Calculated properties

r2SCAN shifted to the HSE06 gap gives Ba₃NbO₆ (P1, no. 1) a refractive index at long wavelengths of 2.04, an electronic permittivity of 4.18, a refractive index at 589 nm of 2.18, a birefringence at long wavelengths of 0.231, a birefringence at 589 nm of 0.405 and an onset of direct absorption at 1 per μm of 2.44 eV. r2SCAN with spin–orbit coupling gives Mn₁₂Zn₄CN₃ (P4/mmm, no. 123) a magnetic anisotropy constant of -1.19 MJ/m³, a magnetic anisotropy energy of -0.15 meV per magnetic atom and a spin magnetisation of 0.70 T. DFT-r2SCAN predicts that La₃Au₄Ge₄ (Immm, no. 71) has a mean Bader charge (La) of 1.63 e, a mean Bader charge (Au) of -0.93 e and a mean Bader charge (Ge) of -0.29 e. DFT-r2SCAN gives AgMgSn₂Se₄ (P2/m, no. 10) (remark: metallic, and in good metals electrons carry most of the heat) a bulk over shear modulus of 2.19, a longitudinal sound speed of 4.08 km/s, a transverse sound speed of 2.17 km/s, a mean sound speed of 2.43 km/s, a Debye temperature of 252 K and a minimum lattice thermal conductivity of 0.57 W/(m K).